Simulation summary

r2SCAN meta-GGA predicts that Yb3Ag2HgGe3 [Imm2] has a heat of formation of -0.6 eV atom⁻¹.
DFT (PBEsol) predicts that Pt2La3Ge2 [Immm, No. 71] has a heat of formation of -1.0 eV atom⁻¹.